DFT results

formula  symmetry  theory  formation energy [eV/atom]
NaTaSb2  #166  r2SCAN+rVV10  -0.17
Ni2ZnB  #12  r2SCAN  -0.28
Pb2TeCl2  Pnma  r2SCAN+rVV10  -0.98
Sr2CdO3  #63  HSE06  -2.15
Sr2AlSbO6  I4/m  r2SCAN  -2.79
Sr2Si5N8  #31  r2SCAN  -1.39
Ag16Be8SnSi7Te32  #82  HSEsol  -0.24
LaBi3Ni4O12  #1  r2SCAN+U+rVV10  -1.51
ThCr2Si2-type SrCo2P2  -  r2SCAN+rVV10  -0.85
Ni2CrTe3  #194  r2SCAN+rVV10  -0.22
KLaTiO4  P4/nmm  HSE06  -3.10
LuPdGa2  #63  r2SCAN+rVV10  -0.83